Simulation summary

formula & system & method & remark & minimum Si–N bond length [Å] & max. Si-N bond distance [Å] & Si–Br bond length to the adsorbate [Å] \\
\hline
bare β-Si3N4(10-10) & surface Si atom (bonded to 3 N, and to Br of the adsorbate; 0.2 Å above the adsorbate-free surface's top heavy atom) beside intact adsorbed HBr, coverage 0.76 per nm² & r²SCAN+rVV10 & at best metastable, as a reacted form is lower & 1.65 & 1.67 & 2.63 \\